Simulation summary

Within r2SCAN+rVV10, Rb2K2BeAs2 [R-3m] (at 300 K) is found to have a cutoff frequency for 50% of the phonon heat transport in 100 nm grains of 37 cm⁻¹ and a cutoff frequency for 90% of the phonon heat transport in 100 nm grains of 80 cm⁻¹.
tetragonal Fe1 Ge5 Mn2 [P-4n2] (600 K) was studied in DFT-r2SCAN, where its cutoff frequency for 50% of the phonon heat transport in 100 nm grains equals 52 cm⁻¹ and its cutoff frequency for 90% of the phonon heat transport in 100 nm grains equals 220 cm⁻¹.
Within r2SCAN+rVV10, monoclinic P6 Sr3 U1 Y2 [C2/m] (300 K) is found to have a cutoff frequency for 50% of the phonon heat transport in 100 nm grains of 71 cm⁻¹ and a cutoff frequency for 90% of the phonon heat transport in 100 nm grains of 137 cm⁻¹.
Within DFT-r2SCAN, monoclinic Fe1 P1 S1 [P2_1/c] (300 K) is found to have a cutoff frequency for 50% of the phonon heat transport in 100 nm grains of 201 cm⁻¹ and a cutoff frequency for 90% of the phonon heat transport in 100 nm grains of 313 cm⁻¹.